Formula & Symmetry & System & Functional & Remark & Result \\
\hline
β-Si$_{3}$N$_{4}$ (0001) surface with NH$_{2}$ and NH densities of 6.0 and 6.0 nm⁻², respectively & - & reaction N-H* + Hf(OtBu)4 → N-Hf(OtBu)3* + tBuOH (first ligand exchange), 1.50 nm² supercell & HSE06-D3(BJ)//r2SCAN+rVV10 & not checked against measurements & adsorption energy before reaction (negative if bound) -1.00 eV; reaction energy (from the separated reactants to the separated products) -0.25 eV; reaction energy (from the separated reactants to the separated products, at the best site found) -0.25 eV; reaction energy (from the separated reactants to the adsorbed products, before desorption) -0.52 eV; desorption energy of the gaseous product 0.27 eV \\
single Sr atom on unsupported 1H-phase MoS$_{2}$ monolayer with one Mo atom removed & - & - & r2SCAN+rVV10 & not checked against measurements; leaving the opening costs more & barrier to pass through the sheet from where it lands 1.13 eV \\
symmetric [1$\bar{2}$10] tilt GB on the (10$\bar{1}$3) plane in hcp Ru & - & - & r²SCAN & not checked against measurements & work of separation 5.85 J/m² \\
gaseous TaF3(OH) & - & name: trifluoro(hydroxo)tantalum & PBE0-D3(BJ)//ωB97X-D3(BJ) & not checked against measurements & vertical ionization energy 8.49 eV; adiabatic ionization energy 6.96 eV; vertical electron affinity 0.71 eV; adiabatic electron affinity 1.34 eV; anion vertical detachment energy 2.07 eV \\
uncovered (110) face of tungsten & - & surface W atom (bonded to 10 W, and to O, C and Mo of the adsorbate; 0.1 Å above the adsorbate-free surface's top heavy atom) beside the adsorbed product of the step Mo(CO)6 → Mo(CO)5* + CO*, θ = 0.88 nm⁻² & PBEsol ΔSCF on r2SCAN+rVV10 geometries & its lab check passed, but had no case like this; the product may have lower forms & core-level W 4f7/2 binding energy (from the Fermi level, calibrated to one measured line) 31.45 eV; core-level W 4f7/2 binding-energy shift (relative to the substrate's own line) 0.06 eV \\
gaseous Rh(CO)2 & - & name: dicarbonylrhodium & PBE0-D3(BJ)//ωB97X-D3(BJ) & not checked against measurements & vertical ionization energy 8.22 eV; vertical electron affinity 1.36 eV; adiabatic electron affinity 2.01 eV; anion vertical detachment energy 2.29 eV \\
interstitial N at the (211) twin boundary in θ-CuAl2 & - & one solute atom per 0.74 nm² & GGA-PBEsol & not checked against measurements & Rice-Wang change in the work of separation per solute atom (negative if embrittling) (solute left where the cleavage finds it) 0.30 eV \\
layered hexagonal (held flat) Al0.83Sc0.17N with La on 16.7% of the cation sites & - & stress-free, one quasi-random Al32Sc8La8N48 cell & r2SCAN+rVV10 & - & volume per cation site 24.32 Å³; c/a ratio 1.289 \\
amorphous HfO2 with 6.7 OH per nm² & - & reaction [C2H5O]* + HfI4 → I* + [C2H5O]HfI3 at a full inhibitor layer of ethanol (bound by EtOH + OH* → C2H5O* + H2O; 5.9 per nm²), 1.19 nm² cell, gas at 10 Pa & transition-state theory on HSE06-D3(BJ)//r2SCAN+rVV10 & not checked against measurements; in the adsorbed product the ligand only bridges to the surface; one patch of a glass that a learned potential made; other bonds change too; with estimated vibrations & log10 of the rate constant of desorption of the gaseous product in s⁻¹ (250 °C) 10.7 \\
the reaction Pt(CH3)* + H* → Pt* + CH4* on Si-terminated PtSi(011) (axes b < a < c) & - & - & rev-vdW-DF2 & the saddle is only one stage's, and another may be higher; DFT didn't follow the whole path & Pt-C distance in the transition state (breaking bond) 2.18 Å; C-H distance in the transition state (forming bond) 1.55 Å; magnitude of the transition state's imaginary frequency (rigid slab) 753 cm-1; net Bader charge on the adsorbate in the transition state -0.50 e; zero-point correction to the forward barrier -0.03 eV \\
am-InGaZnO$_{4}$ & - & In atom (bonded to 6 O; 3.62 Å from the defect) at interstitial H (charge -1; as H on metal; nearest metals Zn at 1.7 Å, Ga at 1.7 Å, Ga at 3.1 Å, In at 3.4 Å and In at 3.4 Å) & HSE06 on r2SCAN geometries & such values missed their lab check, which had only other elements; a learned potential made the glass; usually not the lowest form at this charge; includes a lasting rearrangement of the glass & quadrupole coupling C_Q of ¹¹⁵In 209 MHz \\
2-atom Ir cluster on α-SiO$_{2}$(101) (cristobalite) with a surface Cl density of 4.9 nm⁻² & - & lowest-energy 3D or upright configuration & r2SCAN+rVV10 & - & shortest Ir-Ir distance within the cluster 2.21 Å; shortest distance to a surface O atom 2.37 Å; net Bader charge on the cluster -0.01 e; net Hirshfeld spin moment on the cluster 3.8 μB; adhesion energy against the free cluster frozen in this shape (positive if bound) 0.80 eV \\
gaseous MnBr2⁺ & - & quintet, cation of: manganese dibromide & PBE0-D3(BJ)//ωB97X-D3(BJ) & - & electronic energy of the septet relative to the quintet 0.22 eV \\
reaction OsF⁺(g) → Os(g) + F⁺(g) & - & - & ωB97M-V//ωB97X-D3(BJ) & not checked against measurements; includes a large, rough spin-orbit shift & dissociation energy at 0 K 12.88 eV \\
wurtzite AlN (11$\bar{2}$0) slab model (space group P63mc, 10 cation layers, no substrate) & - & double-sided H$_{2}$O adsorption, 3 per side per 27 Å² cell & r2SCAN+rVV10 & not checked against measurements & mean cation Bader charge in cation layer 1 (counted from the surface, mean of both faces) 2.46 e; mean cation Bader charge in cation layer 2 (counted from the surface, mean of both faces) 2.44 e; mean cation Bader charge in cation layer 3 (counted from the surface, mean of both faces) 2.42 e; mean cation Bader charge in cation layer 4 (counted from the surface, mean of both faces) 2.42 e; mean cation Bader charge in cation layer 5 (counted from the surface, mean of both faces) 2.42 e \\
the gas-phase ion-pair formation e⁻ + Mg(SiH3)Cl → Mg(SiH3)⁺ + Cl⁻ + e⁻ & - & - & r2SCAN-D4//ωB97X-D3(BJ) & not checked against measurements & thermochemical threshold energy at 0 K 7.84 eV \\
an N vacancy near the interface of Si3N4 on the polar faces of Al0.25Ga0.75N & - & 1.2 Å into the amorphous Si3N4 from interface 1, the metal face, (0001), of Al0.25Ga0.75N against Si3N4, at a site bonded to 1 Ga + 2 Si, Fermi level at the VBM of Al0.25Ga0.75N, against N2 molecules & HSE & one site in one model; not checked against measurements & formation energy (charge +3) -0.90 eV; formation energy (charge +2) 0.45 eV; formation energy (charge +1) 1.17 eV; formation energy (charge 0) 4.10 eV; formation energy (charge -1) 7.25 eV \\
interstitial Rh solute atom in hydrogenated amorphous silicon carbonitride SiCN:H (39% H) & - & charge state q = -1, electron chemical potential at midgap, average over the cells' most stable sites & DD-PBE0 on r2SCAN geometries & not checked against measurements; the glass is a bond-switching model & solution energy (against a free Rh atom) -2.66 eV \\
atomic P adsorbed on Ni-terminated δ-Ni$_{2}$Si(100) (axes b < a < c) & - & supercell area of 1.05 nm² & RPBE//rev-vdW-DF2 & not checked against measurements & mean formation energy per adsorbate (1.0 per nm², against PH3(g) and H2(g)) -1.13 eV; mean formation energy per adsorbate (3.8 per nm², against PH3(g) and H2(g)) -0.75 eV; mean formation energy per adsorbate (5.7 per nm², against PH3(g) and H2(g)) -0.68 eV; mean formation energy per adsorbate (7.6 per nm², against PH3(g) and H2(g)) -0.58 eV; mean formation energy per adsorbate (9.6 per nm², against PH3(g) and H2(g)) -0.50 eV; mean formation energy per adsorbate (13.4 per nm², against PH3(g) and H2(g)) -0.23 eV \\
gaseous MnO(OH)2 & - & name: dihydroxooxomanganese & ωB97M-V//ωB97X-D3(BJ) & - & change in the anion's energy on relaxing from the neutral's geometry -0.90 eV \\
amorphous indium gallium zinc oxide with an atomic ratio of In:Ga:Zn = 1:2:1 & - & Ga atom (bonded to 6 O; to 5 O without the defect; 3.80 Å from the defect) at an O vacancy holding one H (charge +1; as H on metal; the missing O was bonded to 1 In, 1 Ga and 1 Zn; nearest metals Ga at 1.8 Å, In at 2.1 Å, Zn at 2.5 Å, Ga at 2.8 Å and Zn at 3.4 Å) & LAK on r2SCAN geometries & such values missed their lab check; a learned potential made the glass & quadrupole coupling C_Q of ⁷¹Ga 4.4 MHz \\
amorphous In-Ga-Zn oxide (In:Ga:Zn = 4:1:1) & - & Ga atom (neighbours O at 1.83, 1.84, 1.84 and 1.89 Å; nearest metal Zn at 2.98 Å; 2.34 Å from the defect) at interstitial H (charge 0; as H on metal; nearest metals Zn at 1.8 Å, Zn at 2.3 Å, Zn at 2.3 Å, Ga at 2.3 Å and Ga at 2.5 Å) & r²SCAN & a learned potential made the glass; the structure isn't a minimum in HSE06; this method's Ga and In couplings were 30 to 70% too small in two measured radicals; the isotropic part lacks core polarization; this form is never the stable one in HSE06 & isotropic ⁶⁹Ga hyperfine coupling -47.6 MHz; principal ⁶⁹Ga hyperfine value (smallest in size) -45.7 MHz; principal ⁶⁹Ga hyperfine value (middle in size) -47.9 MHz; principal ⁶⁹Ga hyperfine value (largest in size) -49.3 MHz \\
IF$_{6}$ + F⁻ channel of DEA to gaseous IF$_{7}$ & - & - & PBE0-D3(BJ)//ωB97X-D3(BJ) & not checked against measurements & thermochemical threshold energy at 0 K -1.98 eV \\
amorphous indium gallium zinc oxide with an atomic ratio of In:Ga:Zn = 1:1:2 & - & O atom (bonded to 1 In and 3 Zn; 3.57 Å from the defect) at an O vacancy (charge +2; the missing O was bonded to 1 In, 1 Ga and 2 Zn; nearest metals Zn at 1.7 Å, In at 2.3 Å, Ga at 2.5 Å, Zn at 3.1 Å and Zn at 3.3 Å) & HSE06 on r2SCAN geometries & such values missed their lab check; a learned potential made the glass; includes a lasting rearrangement of the glass & quadrupole coupling C_Q of ¹⁷O -1.75 MHz \\
nitrogen substituting for oxygen in amorphous indium gallium oxide with In:Ga = 3:1 & - & O site originally coordinated by Ga (1.97 Å) and three In (2.12, 2.19 and 2.32 Å) & r²SCAN & a learned potential made the glass; not checked against measurements, and a related check on crystals missed; one site in one model & reaction energy of filling the O vacancy (negative if favourable) (from ½N2, charge +2 when empty and -1 when filled, Fermi level at the conduction band minimum) 2.71 eV \\
ZrO$_{2}$ (Pca2₁) doped with Si at 6.25% of the cation sublattice & - & (111) film, -1% biaxial strain, Zr$_{30}$Si$_{2}$O$_{64}$ SQS cell, single domain, axis 1 = long axis, axis 3 ∥ P (fluorite reference) & r2SCAN+rVV10 & - & clamped-ion piezoelectric constant e33 0.54 C/m²; internal-strain part of the piezoelectric constant e33 -2.43 C/m²; clamped-ion elastic constant C33 459 GPa \\
lanthanum-doped wurtzite Al$_{0.67}$Sc$_{0.33}$N (12.5% of cation sites) & - & fully relaxed, one Al$_{26}$Sc$_{16}$La$_{6}$N$_{48}$ SQS, uniform switching through the layered hexagonal (P6_3/mmc) structure & HSE06 on r2SCAN+rVV10 geometries & not checked against measurements & switching barrier 136.7 meV per formula unit \\
an O vacancy near the interface of amorphous HfO2 on amorphous Al2O3 & - & 0.9 Å into the amorphous HfO2 from interface 1, total charge 0, reaction: among the atoms of the O vacancy + H2, a step that breaks Hf-H, Hf-H and Al-H and forms Hf-H, Hf-H and Al-H & r²SCAN & one path at one site in one model; not checked against measurements & reaction energy (final less initial state) 0.00 eV \\
gas-phase dissociation Ru(allyl)Br(CO) → Ru(allyl)(CO) + Br & - & - & B2GP-PLYP-D3(BJ)//ωB97X-D3(BJ) & not checked against measurements & bond dissociation energy at 0 K 3.65 eV \\
rhombohedral BaTiO3 & R3m & Cr on Ba's site & HSE & less sure for a partly filled d or f shell; a charge may not be stable; the host's gap is unsure; this method missed its lab check & transition level above valence band (+4/+3) 0.20 eV; transition level below conduction band (+4/+3) 4.08 eV \\
the gas-phase dissociative electron attachment e⁻ + SnCl4(thf) → SnCl3(thf) + Cl⁻ & - & thf: tetrahydrofuran & PBE0-D3(BJ)//ωB97X-D3(BJ) & not checked against measurements & thermochemical threshold energy at 0 K -0.15 eV \\
Mo–O bond cleavage in MoO$_{2}$(OH)-OMoO$_{2}$OH (a cluster model of MoO$_{3}$) by OH⁻ in aqueous solution & - & 3 more waters included explicitly, 1 mol dm⁻³ etchant, proceeds by hydrolysis & LC-ωPBE-D3(BJ)/SMD//B3LYP-D4 & this method missed its lab check; the change with temperature is unreliable; the metal has fewer neighbors than in many solids, so may react far more easily than its film; the metal may hold too few waters; ωB97M-V's barriers on metals are below measured ones; forms with a further bridge, which can be much lower, were left out & log10 of the Eyring rate per bond in s⁻¹ (80 °C, 1 mol/L of etchant) 9.1 \\